Computed values

Calculations on ordered Hf0.6Zr0.4N (space group Immm) with SevenNet-l3i5 (machine-learned potential) yield a bulk modulus B_0 of 256 GPa.
With PBE+D3(BJ), we obtain for ordered In0.5Ga0.5Te (space group R3m) a mean atomic volume of 32.5 Å³ per atom.